| crystal | space group | functional | remark | formation energy [eV per atom] | measured |
|---|---|---|---|---|---|
| NiMoF6 | R-3 | RPA@r2SCAN | - | -2.31 | - |
| LaMnTiSn2 | I-4m2 | MACE-MPA-0 (machine-learned potential) | - | -0.39 | - |
| AgTe2O5 | C2/c | r2SCAN+D3(BJ) | doubtful | -0.91 | - |
| Hf4CuAl | P4/mmm | r2SCAN-L | doubtful: it includes the strain energy of another functional's geometry | -0.20 | - |
| Sn2TaSe4Te2 | P3m1 | LAK | doubtful: it includes the strain energy of another functional's geometry | -0.11 | - |
| NaCl-type HgSe | - | hybrid DFT (HSE06) | - | -0.10 | HgSe (F-43m): formation enthalpy = -10.35 kcal/mol (298 K) |
| Y2RuCo3 | R-3m | DFT-PBEsol | - | -0.22 | - |
| In2ScPd3 | P4/mmm | vdW-DF-C09 | - | -0.68 | - |
| Ir4Rh2NiAl7 | C2/m | DFT (r2SCAN) | - | -1.01 | - |
| WCoNi6 | P4/mmm | r2SCAN-L | doubtful: it includes the strain energy of another functional's geometry | 0.02 | - |
| Mg3Pb5S8 | R3m | DFT-PBEsol | - | -0.69 | - |
| Hf4Ta4TeSe3 | I4mm | BEEF-vdW | - | -0.65 | - |